Simulation summary

According to ωB97X-D3(BJ), gaseous GaO(OH)⁻ (doublet, anion of: hydroxooxogallium) has a zero-point energy of 0.399 eV.
At the ωB97X-D3(BJ) level, gaseous AlHF2⁻ (doublet, anion of: difluorohydridoaluminium) shows a zero-point energy of 0.279 eV.
At the ωB97X-D3(BJ) level, gaseous GaMe2(CH2tBu) (name: dimethyl(neopentyl)gallium) shows a zero-point energy of 6.025 eV.
At the ωB97X-D3(BJ) level, gaseous SnCl2(OH)⁺ (singlet, cation of: dichloro(hydroxo)tin) shows a zero-point energy of 0.439 eV, a lowest harmonic wavenumber of 103 cm-1 and a highest harmonic wavenumber of 3803 cm-1.